r2SCAN run on In3Te2 [R-3m] finished: density = 6.44 g cm⁻³, formation energy with respect to competing phases = 39 meV atom⁻¹, cohesive energy per atom = 2.69 eV atom⁻¹, density of states at the Fermi energy = 0.34 per eV per atom
r2SCAN run on SrBi2Ta2O9 [I4/mmm] finished: density = 8.93 g cm⁻³, formation energy with respect to competing phases = 21 meV atom⁻¹, cohesive energy per atom = 6.00 eV atom⁻¹; vs experimental value: SrBi2Ta2O9 (Cmc21): density 8.801 g/cm³ (from XRD lattice parameters)
r2SCAN+rVV10 run on Ca2AgSbO6 [P21/c] finished: density = 5.22 g cm⁻³, formation energy with respect to competing phases = 47 meV atom⁻¹, cohesive energy per atom = 4.77 eV atom⁻¹
rev-vdW-DF2 run on Ca2N [R-3m, rhombohedral] finished: density = 2.24 g cm⁻³, formation energy with respect to competing phases = -74 meV atom⁻¹, density of states at the Fermi energy = 0.31 per eV per atom
r2SCAN run on CrB-type YGe [Cmcm, orthorhombic] finished: density = 5.90 g cm⁻³, cohesive energy per atom = 4.98 eV atom⁻¹, density of states at the Fermi energy = 0.444 per eV per atom
revTPSS run on Zr3NbC4 [R-3m, rhombohedral] finished: density = 6.91 g cm⁻³, density of states at the Fermi energy = 0.27 per eV per atom
r2SCAN+U+rVV10 run on AgAlO2 [P63/mmc] finished: density = 6.35 g cm⁻³, formation energy with respect to competing phases = -59 meV atom⁻¹
r2SCAN run on HgGa4As4Se [R3m, rhombohedral] finished: density = 5.97 g cm⁻³, formation energy with respect to competing phases = 14 meV atom⁻¹, cohesive energy per atom = 2.98 eV atom⁻¹
r2SCAN run on CaSeO3 [P21/c, monoclinic] finished: density = 3.91 g cm⁻³, formation energy with respect to competing phases = -84 meV atom⁻¹, cohesive energy per atom = 4.66 eV atom⁻¹
r2SCAN run on SmSbO4 [P21/c, monoclinic] finished: density = 7.16 g cm⁻³, formation energy with respect to competing phases = -65 meV atom⁻¹
r2SCAN run on Co8Al16B [R-3m, rhombohedral], spin-paired calculation finished: density = 4.75 g cm⁻³, cohesive energy per atom = 4.33 eV atom⁻¹, density of states at the Fermi energy = 0.224 per eV per atom
r2SCAN+rVV10 run on Bi3NbO7 [C2221, orthorhombic] finished: density = 8.54 g cm⁻³, formation energy with respect to competing phases = 17 meV atom⁻¹, cohesive energy per atom = 5.01 eV atom⁻¹